Calculated properties

Calculations on atomic N coadsorbed with 7.8 preadsorbed NH per nm² on Ir(111) (1.03 nm² cell) with rev-vdW-DF2 yield a nearest surface Ir distance from adsorbate N of 1.99 angstrom.